{"compound": "AgLiZnTe2", "space_group": "P3m1", "system": "at the lattice parameters of NaLiZnTe2", "method": "mBJ+SOC", "calculated E_gap [eV]": 1.22}
{"compound": "TaHf2AlB8", "space_group": "P6/mmm", "system": "at the lattice parameters of TaNb2AlB8", "method": "AM05", "average DOS within approximately ±0.4 eV of the Fermi level [states/eV per atom]": 0.164}